First-principles data

| Formula | Case | Method | Distance between the Ir–Ir neighbours stretched most by the load at the highest stress [Å] | Radius of the largest void, to the nearest nucleus, at the highest stress [Å] | Largest lateral relative displacement of neighbouring atom pairs at maximum stress [Å] |
|---|---|---|---|---|---|
| Σ3 (112)/[1$\bar{1}$0] STGB in IrAl crystallising in the CsCl type | pulled along its normal at 0 K with the lateral lattice held, 40-site bicrystal 4.2 Å across at its narrowest with boundaries 12 Å apart, 450 eV cutoff, strain counted from the clean bicrystal's length | r2SCAN | 3.19 | 2.0 | 0.1 |